Compound; System; Functional; Remark; Exit energy of the reflected Ar [eV]; Ar energy retention on reflection [%]; Ar reflection angle (from the surface normal) [°]; Change in flight direction of the Ar projectile on reflection [°]
(2×1)-O phase on Mo(110), with half a monolayer of O in threefold hollow sites; one impact of a neutral 15 eV Ar atom, incident along the normal, aimed at a point 0.1 Å from the middle of the widest gap between the top atoms, on a line that passes 1.57 Å from Mo 0.1 Å below the top and 1.60 Å from Mo 0.1 Å below the top, slab at 0 K; r²SCAN molecular dynamics; "not checked against measurements; one trajectory, not a mean"; 3.43; 22.9; 5; 175